Computed values

amorphous SiO2 with 4.1 F per nm², etch step (*O)2SiF2 + ClF3(g) → (*O)SiF3 + *OClF2 (ClF3 breaking the Si-O back bond; once the site has reacted with 1 HF), at the Si that starts bonded to F at 1.56, F at 1.57, O at 1.60 and O at 1.60 Å, whose 1.60 Å bond breaks, 1.45 nm² cell; transition-state theory on rev-vdW-DF2//r2SCAN+rVV10 (remark: r2SCAN+rVV10 missed its lab check on barriers; a lower path may exist; one patch of a glass that a learned potential made; one site of one small amorphous model; the surface is metastable, as it has a lower form); log10 of the elementary-step rate per free surface site in s⁻¹ from the gas at p = 1 Torr and T = 25 °C -5.0; log10 of the elementary-step rate per free surface site in s⁻¹ from the gas at p = 1 Torr and T = 250 °C -2.8; log10 of the elementary-step rate per free surface site in s⁻¹ from the gas at p = 1 Torr and T = 600 °C -1.4; log10(k/s⁻¹) for barrier crossing from the adsorbed state at 25 °C 0.9; log10(k/s⁻¹) for barrier crossing from the adsorbed state at 250 °C 5.4; log10(k/s⁻¹) for barrier crossing from the adsorbed state at 600 °C 7.8